Task: estimate the SG4 result for C4Cl2F6Te (C2/c) (remark: doubtful).
Answer: effective mass of electrons 4.19 mₑ

Task: estimate the PBE0 result for InAlN2 (Pca21).
Answer: computed E_g 3.40 eV
When Al0.5In0.5N (alloy, wurtzite, P63mc) is measured, the optical gap is 2.56 eV (film, sputtered on sapphire, degenerate n-type 10^20-10^21 cm-3, Burstein-Moss shifted).

Q: What does HSE03+SOC give for tetragonal Rh₃Ni₃Ru₂Al₈ (P4mm) (remark: doubtful: it includes the strain energy of another functional's geometry)?
A: The ΔE relative to the P4/mmm ordered structure (50% unlike pairs) is -7.176 meV atom⁻¹.

Task: estimate the HSE06 result for monoclinic TiCo₂Al₅ (P2/m) (remark: without LO-TO splitting).
Answer: highest phonon wavenumber at q = 0 (without LO–TO splitting) 459 cm^-1

Task: estimate the SevenNet-0 (machine-learned potential) result for Ca2LaRuO6 (C2/m) (remark: without LO-TO splitting).
Answer: highest phonon wavenumber at q = 0 (without LO–TO splitting) 665 cm^-1

Task: estimate the LDA result for orthorhombic Pt₅Ni (Cmmm) (remark: doubtful: it includes the strain energy of another functional's geometry).
Answer: enthalpy of formation 0.00 eV/atom

Q: What does r²SCAN give for tetragonal VW₈ (I4/mmm) (+1.8% [100]/[001] shear strain)?
A: The density of electronic states g(E) within roughly 0.2 eV on either side of the Fermi level is 0.370 states/eV per atom, the E_strain is 2.146 meV atom⁻¹ and the tangential stress is 2.437 GPa.

Task: estimate the rMS-RPBEl result for tetragonal Hf₂PdAs₄ (P-4m2) (+1.5% [110]/[001] shear strain).
Answer: computed E_g 0.00 eV